Crystal & Case & Method & Remark & Result \\
\hline
the reaction cyclo[CH(SiCl)CHCHCHCH]* → (Cp)* + SiCl* on Mo/Si-terminated tetragonal MoSi2(110) & - & optB88-vdW//rev-vdW-DF2 & the same calculation in rev-vdW-DF2 missed its lab check & E$_a$ from the adsorbed reactant 0.79 eV \\
the reaction Al(N(CH3)2)2I* → Al(N(CH3)2)2* + I* on Al/Cu-terminated θ-CuAl2(101) & - & optB88-vdW//rev-vdW-DF2 & the same calculation in rev-vdW-DF2 missed its lab check & E$_a$ from the adsorbed reactant 0.56 eV; transition-state energy referenced to the vapor-phase reactant -2.04 eV \\
TiCl$_4$* → TiCl$_3$* + Cl* step on Al-terminated Al$_3$Ti(110) at a C$_2$H$_5$ precoverage of 5.7 nm⁻² & 1.4 nm² cell & rev-vdW-DF2 & this method missed its lab check on clean surfaces' barriers; the program warned about an electronic state; the layer rearranges into a higher form than its reference, and a lower one may exist; only an estimate, as no saddle converged & E$_a$ from the adsorbed reactant 1.36 eV; transition-state energy referenced to the vapor-phase reactant 0.99 eV \\
reaction Al(CH3)2Cl* → Al(CH3)Cl* + CH3* on Al-terminated RuAl(100) precovered with 1.9 chd per nm² & 1.61 nm² cell, chd: 1,3-cyclohexadiene & RPBE//rev-vdW-DF2 & - & E$_a$ from the adsorbed reactant 0.92 eV; transition-state energy referenced to the vapor-phase reactant 0.44 eV \\
CH$_3$C(O)$_2$CHC(CH$_3$)O(a) → CH$_3$C(O)$_2$CHC(CH$_2$)O(a) + H(a) on the Rh(100) facet & - & r2SCAN+rVV10//rev-vdW-DF2 & the same calculation in rev-vdW-DF2 missed its lab check & E$_a$ from the adsorbed reactant 0.14 eV \\
the reaction Hf(NH3)I2* → HfI2* + NH3* on Hf/N-terminated HfN(100) & - & rev-vdW-DF2 & this method missed its lab check & E$_a$ from the adsorbed reactant 0.63 eV \\
the reaction (Cp)* → cyclo[CCHCHCHCH]* + H* on Si-terminated Mo5Si3(110) & - & r2SCAN+rVV10//rev-vdW-DF2 & the same calculation in rev-vdW-DF2 missed its lab check & E$_a$ from the adsorbed reactant 0.77 eV \\
dissociation of adsorbed Nb(CH$_3$) into adsorbed Nb and adsorbed CH$_3$ on Si-terminated NbSi$_2$(10$\bar{1}$2) precovered with 9.8 Si atoms/nm² & 1.53 nm² cell & rev-vdW-DF2 & this method missed its lab check on clean surfaces' barriers; the surface itself rearranges & E$_a$ from the adsorbed reactant 0.51 eV; E$_a$ of the reverse step, with the products adsorbed apart as the reference 1.38 eV \\
surface reaction Al(CH$_3$)$_3$_ads → Al(CH$_3$)$_2$_ads + CH$_3$_ads on Mo(321) with a Br precoverage of 6.3 × 10¹⁴ atoms/cm² & 1.11 nm² cell & optB88-vdW//rev-vdW-DF2 & the same calculation in rev-vdW-DF2 missed its lab check on clean surfaces' barriers; an adsorbed state may be short-lived & E$_a$ from the adsorbed reactant 0.19 eV \\
reaction SiH2Cl2* → SiHCl2* + H* on Si-terminated MnP-type RhSi(011) (axes b < a < c) precovered with 4.4 CH2CHCH2 per nm² & 1.58 nm² cell & optB88-vdW//rev-vdW-DF2 & the same calculation in rev-vdW-DF2 missed its lab check on clean surfaces' barriers; the layer rearranges into a higher form than its reference, and a lower one may exist; DFT didn't follow the whole path & E$_a$ from the adsorbed reactant 1.38 eV; E$_a$ of the reverse step, with the products adsorbed apart as the reference 1.50 eV; transition-state energy referenced to the vapor-phase reactant 0.88 eV; transition-state destabilization relative to the clean surface, both energies referenced to the gas (positive = less stable) 1.36 eV \\
AlBr$_2$(a) → AlBr(a) + Br(a) on the W(110) facet & - & rev-vdW-DF2 & this method missed its lab check; a bond is so stretched that an adsorbate may be little more than its pieces & E$_a$ from the adsorbed reactant 0.01 eV \\
the reaction CH3CH2CH3* → CH3CH2CH2* + H* on Ir(100) & - & rev-vdW-DF2 & this method missed its lab check & E$_a$ from the adsorbed reactant 0.37 eV; transition-state energy referenced to the vapor-phase reactant -0.08 eV \\
N$_2$O(a) → N$_2$(a) + O(a) on Ru(0001) precovered with 1.3 1,5-COD/nm² & 1.59 nm² cell, cod: 1,5-cyclooctadiene & optB88-vdW//rev-vdW-DF2 & the same calculation in rev-vdW-DF2 missed its lab check on clean surfaces' barriers & E$_a$ from the adsorbed reactant 0.09 eV; E$_a$ of the reverse step, with the products adsorbed apart as the reference 2.90 eV; transition-state energy referenced to the vapor-phase reactant -1.34 eV \\
MeCp-forming step cyclo[C(CH$_3$)(SiI)CHCHCHCH]* → MeCp* + SiI* on Sc/Si-terminated ScSi (010) (axis lengths c < a < b) & - & RPBE//rev-vdW-DF2 & the path may rise further; the barrier may be far too high, as the path may not begin at the reactant's lowest pose; only an estimate, as no saddle converged; further bonds break past the saddle & E$_a$ from the adsorbed reactant 0.83 eV \\
the reaction AlH(CH3)2* → Al(CH3)2* + H* on Al/Ni-terminated NiAl(110) precovered with 1.2 iPr-dad per nm² & 1.64 nm² cell, iPr-dad: 1,4-diisopropyl-1,4-diazabutadiene & optB88-vdW//rev-vdW-DF2 & the same calculation in rev-vdW-DF2 missed its lab check on clean surfaces' barriers & E$_a$ from the adsorbed reactant 0.10 eV; E$_a$ of the reverse step, with the products adsorbed apart as the reference 0.17 eV; transition-state energy referenced to the vapor-phase reactant -1.78 eV \\
the reaction CH2CCHCCH2* → CH2CCHCCH* + H* on Ni/Si-terminated NiSi(010) (axes b < a < c) & - & rev-vdW-DF2 & this method missed its lab check; the barrier may be too low, as DFT didn't follow the whole path & E$_a$ from the adsorbed reactant 1.28 eV \\